First-principles data

According to HISS, an atomically thin sheet of MoNb2Se6 in C2/m, No. 12 (2 layers thick) has a calculated band gap of 0.0 eV.